{"formula": "HfSiO4", "sg": "I41/amd, tetragonal", "case": "F_{O}, M_tot = 1 μ_B at q = 0, M_tot = 0 μ_B at q = -1", "xc": "r²SCAN", "remark": "one charge is never the lowest (negative U); such barriers missed their lab check, and real ones can be far lower", "electron capture barrier E_b (classical, CCD, initial charge state q = 0) [eV]": 0.01, "Marcus-theory energy barrier to electron capture, initial charge 0 [eV]": 0.01, "classical barrier to hole trapping by the defect in charge state -1, from configuration-coordinate curves [eV]": 1.08, "Marcus barrier for valence-band hole capture by the -1 charge state [eV]": 0.68}
{"formula": "amorphous In-Ga oxide (In:Ga = 2:1)", "case": "O atom (bonded to 1 In and 2 Ga at 1.83 to 2.12 Å), defect-free, quenched sample 3", "xc": "LAK on r²SCAN geometries", "remark": "such values missed their lab check; a learned potential made the glass", "¹⁷O C_Q [MHz]": 4.44}